Q: What does HSE06 give for a pair made of a phosphorus-for-silicon substitution and a hydrogen interstitial defect in HfSiO4 (I4_1/amd) (remark: the host may rearrange around P_Si–H_i(-6); some electrons of P_Si–H_i(-6) may be the host's own; P_Si–H_i(-6) may not be converged; shallow levels aren't counted)?
A: The lowest stable charge is -6 e.

Q: What does r²SCAN+rVV10 with HSE06 band edges give for an arsenic-for-phosphorus substitution in ordered Sr0.5Ca0.5P (P-62m) (reduced coordinates (0, 0, 0.19), position 2e)?
A: The transition level above valence band (0/-1) is 0.98 eV and the transition level below conduction band (0/-1) is 0.16 eV.